{"compound": "triclinic AlLuIn2Se2S4", "space_group": "P1", "method": "LDA", "remark": "doubtful: it includes the strain energy of another functional's geometry", "ΔH_mix relative to In2LuAlS6 (R3) and In2LuAlSe6 (R3) [meV/atom]": 7.899}